First-principles data

With DFT-LDA, we obtain for Zr-site-substituted BaZrO3 in the perovskite structure (4 Hf per 8 f.u.) (single stress-free SQS, space group P2/m, pseudocubic axes a ≤ b ≤ c, single-domain response at 0 K and constant strain) (remark: the same calculation in r2SCAN+rVV10 missed its lab check; its symmetry isn't settled) a Tr(ε_static)/3 of 43.8, a static dielectric constant ε0 in the a direction of 44.3, a static relative permittivity along the b axis of 44.4 and a c-axis static κ of 42.6.
Calculations on t-ZrO2 (space group P42/nmc) with 3.12% Mg on cation sites, 1.56% compensating V_O and 1.56% uncompensated V_O, each per O site (0 GPa, Zr31MgO62 quasirandom supercell, single configuration) with DFT-LDA (remark: the same calculation in r2SCAN+rVV10 missed its lab check) yield a mean static dielectric constant at fixed strain of 39.1, a lowest principal low-frequency permittivity at constant strain, electronic plus ionic of 21.4, an intermediate principal static dielectric constant at constant strain of 47.1 and a largest principal static relative permittivity ε^S of 48.9.
Calculations on m-phase HfO2 (P21/c) containing magnesium at 3.12% and molybdenum at 3.12% of all cations (0 GPa, Hf30MgMoO64 quasirandom supercell, single configuration) with DFT-LDA yield a mean static dielectric constant at fixed strain of 18.2, a lowest principal low-frequency permittivity at constant strain, electronic plus ionic of 14.8, an intermediate principal static dielectric constant at constant strain of 18.9 and a largest principal static relative permittivity ε^S of 21.0.
Calculations on MgO:Zn (rock salt, 8 Zn_Mg in 16 f.u.) (single-domain crystal at 0 K modeled by one zero-stress SQS, strain held fixed, space group P1, pseudocubic lattice constants a ≤ b ≤ c) with r2SCAN+rVV10 with PBEsol's Born charges and ε∞ (remark: this method missed its lab check; r2SCAN+rVV10 misses the rise in permittivity seen in real (Be,Mg)O films) yield a Tr(ε_static)/3 of 15.0, a static dielectric constant ε0 in the a direction of 15.1, a static relative permittivity along the b axis of 14.8 and a c-axis static κ of 15.2.
Calculations on silicon-doped Hf0.25Zr0.75O2, monoclinic P21/c polymorph, 6.25% cation-site doping (0 GPa, Zr23Hf7Si2O64 quasirandom supercell, single configuration) with r2SCAN meta-GGA yield a mean static dielectric constant at fixed strain of 18.6, a lowest principal low-frequency permittivity at constant strain, electronic plus ionic of 15.9, an intermediate principal static dielectric constant at constant strain of 19.0 and a largest principal static relative permittivity ε^S of 21.0.
Calculations on Ho-doped m-ZrO2 (P21/c), 6.25 cat% Ho, with 1.56% compensating O vacancies (0 GPa, Zr30Ho2O63 quasirandom supercell, single configuration) with DFT-LDA yield a mean static dielectric constant at fixed strain of 19.0, a lowest principal low-frequency permittivity at constant strain, electronic plus ionic of 16.0, an intermediate principal static dielectric constant at constant strain of 19.6 and a largest principal static relative permittivity ε^S of 21.4.
Calculations on Mg-doped polar orthorhombic (Pca2_1) Hf0.5Zr0.5O2 with Mg on 3.12% of cation sites, compensating vacancies on 1.56% and uncompensated vacancies on 1.56% of the O sites (0 GPa, Zr16Hf15MgO62 quasirandom supercell, single configuration) with DFT (PBEsol) (remark: not checked against measurements) yield a mean static dielectric constant at fixed strain of 25.2, a ⟨ε∞⟩ of 5.46, a static dielectric tensor component ε11 at fixed strain, with 1 along the long axis a of 21.9, a constant-strain static dielectric constant, b-axis component of 27.3 and a static dielectric constant parallel to the polarization axis c at constant strain of 26.2.
Calculations on t-Hf0.25Zr0.75O2:Ca (P42/nmc) with 6.25% Ca on the cation sublattice and 3.12% charge-compensating V_O on the O sublattice (0 GPa, Zr23Hf7Ca2O62 quasirandom supercell, single configuration) with DFT (PBEsol) (remark: the same calculation in r2SCAN+rVV10 missed its lab check; the tetragonal cell is distorted, and is tetragonal only on average) yield a mean static dielectric constant at fixed strain of 35.7, a lowest principal low-frequency permittivity at constant strain, electronic plus ionic of 27.8, an intermediate principal static dielectric constant at constant strain of 32.1 and a largest principal static relative permittivity ε^S of 47.2.
With r2SCAN+rVV10 with PBEsol's Born charges and ε∞, we obtain for the 8-formula-unit perovskite CaTiO3 cell containing 2 Gd in place of Ca and 1 vacant Ca site (most stable configuration found, fully relaxed, Pm symmetry, pseudocubic a ≤ b ≤ c, clamped single-domain values at 0 K) (remark: this method missed its lab check; the perovskite cell's tilts and polarity may come from its cation order; the cell is polar, so this may be a frozen ferroelectric's response; r2SCAN+rVV10 overestimates undoped CaTiO3's permittivity) a Tr(ε_static)/3 of 90.4, a static dielectric constant ε0 in the a direction of 103, a static relative permittivity along the b axis of 107 and a c-axis static κ of 60.5.
Calculations on anatase-phase TiO2 with 1 Dy substituted for Ti and 1 H inserted interstitially in a cell of 16 formula units (lowest-energy config. found, stress = 0, SG P1, ideal anatase axes, a ≤ b, single domain, const. strain, T = 0 K) with DFT-LDA (remark: the same calculation in r2SCAN+rVV10 missed its lab check; functionals disagree on whether it's polar; the cell is polar, so this may be a frozen ferroelectric's response) yield a Tr(ε_static)/3 of 44.1, a static dielectric constant ε0 in the a direction of 48.3, a static relative permittivity along the b axis of 57.5 and a c-axis static κ of 26.6.
With DFT (PBEsol), we obtain for monoclinic (P21/c) Hf0.5Zr0.5O2 with Ga on 3.12% of the cation sites, Sc on 3.12% of the cation sites and compensating vacancies on 1.56% of the O sites (stress-free, one quasi-random Hf15Zr15GaScO63 cell) a mean static dielectric constant at fixed strain of 19.5, a lowest principal low-frequency permittivity at constant strain, electronic plus ionic of 16.5, an intermediate principal static dielectric constant at constant strain of 20.4 and a largest principal static relative permittivity ε^S of 21.6.
With HSE06 hybrid DFT, we obtain for polar orthorhombic (Pca21) Hf0.75Zr0.25O2 with Mg on 3.12% of the cation sites and compensating vacancies on 1.56% of the O sites (stress-free, one quasi-random Hf23Zr8MgO63 cell) a mean static dielectric constant at fixed strain of 21.6, a static dielectric tensor component ε11 at fixed strain, with 1 along the long axis a of 18.8, a constant-strain static dielectric constant, b-axis component of 22.9 and a static dielectric constant parallel to the polarization axis c at constant strain of 23.0.
Calculations on Pca2₁ Hf0.5Zr0.5O2 with 12.5% Eu on cation sites, compensated by vacancies on 3.12% of O sites (0 GPa, Hf14Zr14Eu4O62 quasirandom supercell, single configuration) with r2SCAN meta-GGA yield a mean static dielectric constant at fixed strain of 24.9, a static dielectric tensor component ε11 at fixed strain, with 1 along the long axis a of 21.2, a constant-strain static dielectric constant, b-axis component of 25.3 and a static dielectric constant parallel to the polarization axis c at constant strain of 28.3.
Calculations on tetragonal P42/nmc ZrO2 with Mg and W substituting 6.25% and 6.25% of the cations, respectively (0 GPa, Zr28Mg2W2O64 quasirandom supercell, single configuration) with r2SCAN+rVV10 (remark: this method missed its lab check; the tetragonal cell is distorted, and is tetragonal only on average) yield a mean static dielectric constant at fixed strain of 43.6, a lowest principal low-frequency permittivity at constant strain, electronic plus ionic of 19.7, an intermediate principal static dielectric constant at constant strain of 49.3 and a largest principal static relative permittivity ε^S of 61.6.
Calculations on tetragonal P42/nmc HfO2 with La and P substituting 6.25% and 6.25% of the cations, respectively (0 GPa, Hf28La2P2O64 quasirandom supercell, single configuration) with HSE06 hybrid DFT (remark: the same calculation in r2SCAN+rVV10 missed its lab check; the tetragonal cell is distorted, and is tetragonal only on average; the cell is held, and may deform if free; functionals disagree widely) yield a mean static dielectric constant at fixed strain of 30.8, a lowest principal low-frequency permittivity at constant strain, electronic plus ionic of 21.9, an intermediate principal static dielectric constant at constant strain of 30.6 and a largest principal static relative permittivity ε^S of 39.7.
With r2SCAN+rVV10, we obtain for monoclinic (P21/c) Hf0.5Zr0.5O2 with Li on 6.25% of the cation sites and compensating vacancies on 4.69% of the O sites (stress-free, one quasi-random Hf15Zr15Li2O61 cell) a mean static dielectric constant at fixed strain of 17.6, a lowest principal low-frequency permittivity at constant strain, electronic plus ionic of 15.3, an intermediate principal static dielectric constant at constant strain of 18.4 and a largest principal static relative permittivity ε^S of 19.1.
Calculations on Pca2₁ HfO2 with 6.25% Nd on cation sites, compensated by vacancies on 1.56% of O sites ((001) epitaxial film, 0% biaxial strain, alloy modeled by one Hf30Nd2O63 SQS) with r2SCAN+rVV10 (remark: not checked against measurements) yield a mean static dielectric constant at fixed strain of 21.6, an ε⊥ (static, normal to the film plane, fixed strain) of 22.7, a ⟨ε∞⟩ of 4.70, a static dielectric tensor component ε11 at fixed strain, with 1 along the long axis a of 19.2, a constant-strain static dielectric constant, b-axis component of 22.8 and a static dielectric constant parallel to the polarization axis c at constant strain of 22.7.
With HSE06 hybrid DFT, we obtain for the monoclinic P21/c polymorph of HfO2 doped with lanthanum (12.5% of metal sites, each cation plane normal to the polar phase's b axis filled before the adjacent one is started) and compensated by oxygen vacancies (3.12% of oxygen sites) (fully relaxed Hf28La4O62 supercell) a mean static dielectric constant at fixed strain of 19.2, a lowest principal low-frequency permittivity at constant strain, electronic plus ionic of 16.8, an intermediate principal static dielectric constant at constant strain of 19.7 and a largest principal static relative permittivity ε^S of 21.2.
With DFT (PBEsol), we obtain for Sr5Ti4O13 (Ruddlesden-Popper) ((001) film clamped to the lattice of LaNiO3, space group Ccce, the ideal Ruddlesden-Popper cell's axes a ≤ b, single domain at 0 K and fixed strain) (remark: the same calculation in r2SCAN+rVV10 missed its lab check) a Tr(ε_static)/3 of 92.7, an out-of-plane static κ of 87.6, a static dielectric constant ε0 in the a direction of 95.2, a static relative permittivity along the b axis of 95.2 and a c-axis static κ of 87.6.
With DFT-LDA, we obtain for polar orthorhombic (Pca21) HfO2 with La on 3.12% of the cation sites and H on 1.56% of the anion sites (stress-free, one quasi-random Hf31LaO63H cell) a mean static dielectric constant at fixed strain of 21.3, a static dielectric tensor component ε11 at fixed strain, with 1 along the long axis a of 19.1, a constant-strain static dielectric constant, b-axis component of 23.4 and a static dielectric constant parallel to the polarization axis c at constant strain of 21.4.
Calculations on polar orthorhombic (Pca21) ZrO2 with 12.5% Ce on the cation sites, the dopants filling adjacent cation planes in turn, normal to the a axis (fully relaxed Zr28Ce4O64 supercell) with HSE06 hybrid DFT yield a mean static dielectric constant at fixed strain of 27.6, a static dielectric tensor component ε11 at fixed strain, with 1 along the long axis a of 22.6, a constant-strain static dielectric constant, b-axis component of 28.9 and a static dielectric constant parallel to the polarization axis c at constant strain of 31.1.
Calculations on Pca2₁ Hf0.5Zr0.5O2 with 6.25% Ba on cation sites, compensated by vacancies on 3.12% of O sites ((001) epitaxial film, 0% biaxial strain, alloy modeled by one Hf15Zr15Ba2O62 SQS) with DFT-LDA (remark: not checked against measurements) yield a mean static dielectric constant at fixed strain of 23.3, an ε⊥ (static, normal to the film plane, fixed strain) of 25.3, a ⟨ε∞⟩ of 5.27, a static dielectric tensor component ε11 at fixed strain, with 1 along the long axis a of 21.1, a constant-strain static dielectric constant, b-axis component of 23.6 and a static dielectric constant parallel to the polarization axis c at constant strain of 25.3.
With r2SCAN+rVV10, we obtain for tetragonal P42/nmc Hf0.5Zr0.5O2 with Sc and P substituting 9.38% and 9.38% of the cations, respectively (0 GPa, Hf13Zr13Sc3P3O64 quasirandom supercell, single configuration) (remark: this method missed its lab check; the tetragonal cell is distorted, and is tetragonal only on average; the cell is held, and may deform if free) a mean static dielectric constant at fixed strain of 32.0, a lowest principal low-frequency permittivity at constant strain, electronic plus ionic of 22.0, an intermediate principal static dielectric constant at constant strain of 30.2 and a largest principal static relative permittivity ε^S of 43.9.
Calculations on Pca2₁ HfO2 with 6.25% Ba on cation sites, compensated by vacancies on 3.12% of O sites ((111) epitaxial film, 0% biaxial strain, alloy modeled by one Hf30Ba2O62 SQS) with r2SCAN+rVV10 (remark: not checked against measurements) yield a mean static dielectric constant at fixed strain of 21.5, an ε⊥ (static, normal to the film plane, fixed strain) of 22.2, a ⟨ε∞⟩ of 4.69, a static dielectric tensor component ε11 at fixed strain, with 1 along the long axis a of 19.9, a constant-strain static dielectric constant, b-axis component of 21.6 and a static dielectric constant parallel to the polarization axis c at constant strain of 23.2.
Calculations on CaTiO3 (perovskite, 8 f.u. cell, 3 Nd in place of Ca, 3 Al in place of Ti) (single-domain crystal at 0 K modeled by one zero-stress SQS, strain held fixed, space group P1, pseudocubic lattice constants a ≤ b ≤ c) with DFT (PBEsol) (remark: the same calculation in r2SCAN+rVV10 missed its lab check; the perovskite cell's tilts and polarity may come from its cation order; the cell is polar, so this may be a frozen ferroelectric's response; r2SCAN+rVV10 overestimates undoped CaTiO3's permittivity) yield a Tr(ε_static)/3 of 59.5, a static dielectric constant ε0 in the a direction of 71.9, a static relative permittivity along the b axis of 65.4 and a c-axis static κ of 41.2.
With DFT-LDA, we obtain for Se-substituted polar orthorhombic HfO2 (Pca2_1) with Se on 1.56% of the anion sites (fully relaxed Hf32O63Se supercell) a mean static dielectric constant at fixed strain of 21.8, a static dielectric tensor component ε11 at fixed strain, with 1 along the long axis a of 19.7, a constant-strain static dielectric constant, b-axis component of 24.1 and a static dielectric constant parallel to the polarization axis c at constant strain of 21.5.
Calculations on the monoclinic P21/c polymorph of HfO2 doped with yttrium (6.25% of metal sites, each cation plane normal to the polar phase's b axis filled before the adjacent one is started) and compensated by oxygen vacancies (1.56% of oxygen sites) (fully relaxed Hf30Y2O63 supercell) with r2SCAN meta-GGA yield a mean static dielectric constant at fixed strain of 17.6, a lowest principal low-frequency permittivity at constant strain, electronic plus ionic of 14.7, an intermediate principal static dielectric constant at constant strain of 18.3 and a largest principal static relative permittivity ε^S of 19.6.
With DFT-LDA, we obtain for Lu-doped m-HfO2 (P21/c), 6.25 cat% Lu, with 1.56% compensating O vacancies (film constrained in plane to the (111) net of the polar phase, biaxially strained by -2%, own lowest-energy orientation, alloy modeled by one Hf30Lu2O63 SQS) (remark: not checked against measurements; the monoclinic phase is strongly distorted) a mean static dielectric constant at fixed strain of 21.2, a clamped out-of-plane static permittivity, long axis ≈55° and twofold axis ≈55° from the film normal, normal within its acute angle of 20.9, a ⟨ε∞⟩ of 4.93, a lowest principal low-frequency permittivity at constant strain, electronic plus ionic of 15.9, an intermediate principal static dielectric constant at constant strain of 20.1 and a largest principal static relative permittivity ε^S of 27.7.
Calculations on monoclinic (P21/c) Hf0.5Zr0.5O2 with Sc on 3.12% of the cation sites and H on 1.56% of the anion sites (stress-free, one quasi-random Zr16Hf15ScO63H cell) with r2SCAN meta-GGA yield a mean static dielectric constant at fixed strain of 18.6, a lowest principal low-frequency permittivity at constant strain, electronic plus ionic of 15.5, an intermediate principal static dielectric constant at constant strain of 19.4 and a largest principal static relative permittivity ε^S of 21.0.
With r2SCAN+rVV10, we obtain for Ca-doped m-Hf0.75Zr0.25O2 (P21/c), 3.12 cat% Ca, with 1.56% compensating O vacancies (0 GPa, Hf23Zr8CaO63 quasirandom supercell, single configuration) a mean static dielectric constant at fixed strain of 17.7, a lowest principal low-frequency permittivity at constant strain, electronic plus ionic of 14.7, an intermediate principal static dielectric constant at constant strain of 18.5 and a largest principal static relative permittivity ε^S of 19.9.
Calculations on BaZrO3 (perovskite, 8 f.u. cell, 1 Ta in place of Zr, 1 N in place of O) (minimum-energy configuration among those sampled, fully optimized, P4 symmetry, a ≤ b ≤ c in pseudocubic notation, monodomain, clamped-cell response at 0 K) with r2SCAN+rVV10 with PBEsol's Born charges and ε∞ (remark: this method missed its lab check; its symmetry isn't settled) yield a Tr(ε_static)/3 of 53.1, a static dielectric constant ε0 in the a direction of 54.8, a static relative permittivity along the b axis of 54.8 and a c-axis static κ of 49.6.
With HSE06 hybrid DFT, we obtain for tetragonal P42/nmc Hf0.5Zr0.5O2 with Mg and Ta substituting 6.25% and 12.5% of the cations, respectively (0 GPa, Hf13Zr13Ta4Mg2O64 quasirandom supercell, single configuration) (remark: the same calculation in r2SCAN+rVV10 missed its lab check; the tetragonal cell is distorted, and is tetragonal only on average) a mean static dielectric constant at fixed strain of 58.3, a lowest principal low-frequency permittivity at constant strain, electronic plus ionic of 19.5, an intermediate principal static dielectric constant at constant strain of 52.9 and a largest principal static relative permittivity ε^S of 102.6.